First-principles data

Crystal, Symmetry, System, Functional, Nearest-neighbor distance averaged over all atoms [angstrom], Vertical distance between the film's topmost and bottommost nuclei [angstrom], Minimum distance between any two atoms [angstrom]
MoRhCo2 intermetallic, P3m1, "(11-20) facet, 6.6 Å slab", r²SCAN, 2.460, 5.329, 2.332